First-principles data

| Formula | Space group | System | Functional | Density of states N(E) averaged over approximately E$_{F}$ ± 0.2 eV [states/eV per atom] | Energy relative to the unstrained structure [meV atom⁻¹] | Average of the two in-plane principal stresses (tension taken as positive) [GPa] |
|---|---|---|---|---|---|---|
| Ca$_{2}$MgPd$_{2}$ | Immm, no. 71 | +2.4% biaxial strain in the (001) plane, other dimensions held | PBEsol | 0.426 | 11.77 | 3.339 |